Simulation summary

a Si dangling bond (backed by two Ge and one Si) near the interface of HfO2/SiO2 on Si0.75Ge0.25(001) strained to Si, 0.6 Å into the Si0.75Ge0.25 from interface 4, the lower (001) face of Si0.75Ge0.25 against SiO2, total charge +1, reaction: Si-H + H in a bond of the channel → bare Si + H2 by HISS (remark: one path at one site in one model; an end point may not be fully relaxed; the path dips below its end; the same calculation in HSE06 missed its lab check) => energy of the reaction end point, taking the isolated charge-neutral dangling bond plus H2(g) plus a hole at the Si0.75Ge0.25 VBM as zero 0.42 eV